Computed values

Crystal	Space group	Method	Formation energy [eV per atom]
Ti3Nb	I4/mmm, #139	DFT-r2SCAN	0.1
Hf4GaPN2	P-6m2, #187	DFT-r2SCAN	-1.4
ScAg6Al6	Immm, #71	DFT-r2SCAN	-0.1
NaTl2YBr6	P2_1/c, #14	r²SCAN+rVV10	-1.6